First-principles data

Sn6B3O9Br2Cl (R3)
functional: HSE06
ρ_calc: 4.431 g/cm³
mean nearest-neighbour (NN) spacing: 1.893 Å
unit cell dimension a: 8.436 Å
lattice constant c: 19.77 Å
mean bond length at the Br site for 14-fold coordination: 3.464 Å
mean bond length at the Cl site for 14-fold coordination: 3.455 Å

hexagonal intermetallic KSrBi (No. 194), (10-10) surface plane, film 10.2 angstroms in thickness
functional: r2SCAN
mean nearest-neighbour (NN) spacing: 3.337 Å
geometric slab thickness excluding atomic radii: 8.590 Å
shortest interatomic contact: 3.306 Å

tetragonal Pb4Se3Te (No. 123)
functional: HSE06
calculated direct gap E_g,dir: 0.528 eV

rhombohedral Mg2PtGaO6 (magnesium platinum gallium oxide) (No. 146), Ge(Ga) defect, 1/4 substitution
functional: rev-vdW-DF2
remark: doubtful: it includes the strain energy of another functional's geometry
ΔE_sub: -0.25 eV

orthorhombic Sc7Co2S2 (scandium cobalt sulfide) (No. 44)
functional: r²SCAN+rVV10
V/N: 18.2 Å3/atom

TiCoGeSi (Pmn21), (100) surface, 3.8 Å film
functional: v2-sregTM
average DOS within approximately ±0.2 eV of the Fermi level: 1.107 states/eV per atom

tetragonal CoNdAsO (No. 129), (101) surface plane, film 3.5 angstroms in thickness
functional: PBEsol
mean nearest-neighbour (NN) spacing: 2.191 Å
geometric slab thickness excluding atomic radii: 3.181 Å
shortest interatomic contact: 2.156 Å

TiRh (Cmcm), (010) surface, 9.3 Å film
functional: PBEsol
average DOS within approximately ±0.2 eV of the Fermi level: 0.842 states/eV per atom